The 12 Ga atoms in amorphous indium gallium zinc oxide with an atomic ratio of In:Ga:Zn = 4:1:1 (defect-free, quenched sample 1) was studied in HSE06 on r2SCAN geometries (remark: such values missed their lab check; a learned potential made the glass), where its mean size of the quadrupole coupling C_Q of ⁷¹Ga (over all) equals 18.1 MHz, its mean size of the quadrupole coupling C_Q of ⁷¹Ga (over the 6 bonded to 4 O) equals 18.3 MHz and its mean size of the quadrupole coupling C_Q of ⁷¹Ga (over the 6 bonded to 5 O) equals 17.9 MHz.

Within LAK on r2SCAN geometries, the 6 Ga atoms in amorphous indium gallium zinc oxide with an atomic ratio of In:Ga:Zn = 5:1:6 (defect-free, quenched sample 2) (remark: such values missed their lab check; a learned potential made the glass) is found to have a mean size of the quadrupole coupling C_Q of ⁷¹Ga (over all) of 18.4 MHz and a mean size of the quadrupole coupling C_Q of ⁷¹Ga (over the 5 bonded to 4 O) of 17.5 MHz.

Within r2SCAN with semicore states, the 24 Ga atoms in InGaZnO4 (amorphous, low density, 5.53 g/cm³) (defect-free, quenched sample 4) (remark: such values missed their lab check; a learned potential made the glass) is found to have a mean size of the quadrupole coupling C_Q of ⁷¹Ga (over all) of 15.8 MHz and a mean size of the quadrupole coupling C_Q of ⁷¹Ga (over the 22 bonded to 4 O) of 16.6 MHz.

Within r²SCAN, the 18 Ga atoms in amorphous In-Ga-Zn oxide (In:Ga:Zn = 2:1:1) (defect-free, quenched sample 2) (remark: such values missed their lab check; a learned potential made the glass) is found to have a mean size of the quadrupole coupling C_Q of ⁷¹Ga (over all) of 15.7 MHz, a mean size of the quadrupole coupling C_Q of ⁷¹Ga (over the 12 bonded to 4 O) of 17.1 MHz and a mean size of the quadrupole coupling C_Q of ⁷¹Ga (over the 6 bonded to 5 O) of 13.0 MHz.

Within r2SCAN with semicore states, the 8 Ga atoms in amorphous indium gallium zinc oxide with an atomic ratio of In:Ga:Zn = 5:1:3 (defect-free, quenched sample 2) (remark: such values missed their lab check; a learned potential made the glass) is found to have a mean size of the quadrupole coupling C_Q of ⁷¹Ga (over all) of 16.1 MHz.

Within HSE06 on r2SCAN geometries, the 24 Ga atoms in amorphous indium gallium zinc oxide with an atomic ratio of In:Ga:Zn = 3:2:1 (defect-free, quenched sample 2) (remark: such values missed their lab check; a learned potential made the glass) is found to have a mean size of the quadrupole coupling C_Q of ⁷¹Ga (over all) of 17.7 MHz, a mean size of the quadrupole coupling C_Q of ⁷¹Ga (over the 16 bonded to 4 O) of 20.1 MHz and a mean size of the quadrupole coupling C_Q of ⁷¹Ga (over the 6 bonded to 5 O) of 15.0 MHz.

The 6 Ga atoms in amorphous indium gallium zinc oxide with an atomic ratio of In:Ga:Zn = 10:1:1 (defect-free, quenched sample 3) was studied in r2SCAN with semicore states (remark: such values missed their lab check; a learned potential made the glass), where its mean size of the quadrupole coupling C_Q of ⁷¹Ga (over all) equals 12.9 MHz and its mean size of the quadrupole coupling C_Q of ⁷¹Ga (over the 3 bonded to 5 O) equals 12.0 MHz.

Within r2SCAN with semicore states, the 60 Ga atoms in a-GaZnO (Ga:Zn = 5:1) (defect-free, quenched sample 2) (remark: such values missed their lab check; a learned potential made the glass) is found to have a mean size of the quadrupole coupling C_Q of ⁷¹Ga (over all) of 18.3 MHz, a mean size of the quadrupole coupling C_Q of ⁷¹Ga (over the 39 bonded to 4 O) of 19.3 MHz and a mean size of the quadrupole coupling C_Q of ⁷¹Ga (over the 21 bonded to 5 O) of 16.5 MHz.